First-principles data

Within DFT-r2SCAN, tetragonal Ga24Co11Li in I4/mmm is found to have an energy of formation of -0.19 eV/atom. Within DFT-r2SCAN, the (100) surface of Sc2Zr in C2/m is found to have an adsorption energy of O by r2SCAN of -3.646 eV.